DFT results

Formula & Symmetry & Case & Method & Remark & Result \\
\hline
Co1 In3 Pd4 & P2/m, monoclinic & +1.6% (001) biaxial strain & PBEsol & - & lattice constant a 5.666 Å; lattice constant b 4.011 Å; lattice constant c 5.670 Å; density 10.71 g/cm³; mean distance to the nearest neighbour 2.715 Å; shortest distance from Co to its first shell of neighbours 2.682 Å \\
Ga1 Pd1 Y1 & P$\bar{6}$2m, hexagonal & -2.4% (0001) biaxial strain & r2SCAN & - & lattice constant a 7.159 Å; lattice constant c 3.931 Å; density 7.567 g/cm³; mean distance to the nearest neighbour 2.760 Å; shortest distance from Y to its first shell of neighbours 2.922 Å; longest distance from Y to its first shell of neighbours 3.233 Å \\
Al1 As6 Ga1 In4 & Cm, monoclinic & -0.8% (001) biaxial strain & r2SCAN & - & lattice constant a 18.26 Å; lattice constant b 4.178 Å; lattice constant c 8.463 Å; density 5.311 g/cm³; mean distance to the nearest neighbour 2.547 Å; shortest distance from In to its first shell of neighbours 2.611 Å \\
Bi1 Fe2 Pd9 & I4/mmm, tetragonal & at 10 GPa & PBEsol & not the ground state & lattice constant a 5.451 Å; lattice constant c 23.02 Å; density 12.41 g/cm³; mean distance to the nearest neighbour 2.681 Å; shortest distance from Bi to its first shell of neighbours 2.726 Å; longest distance from Bi to its first shell of neighbours 2.772 Å \\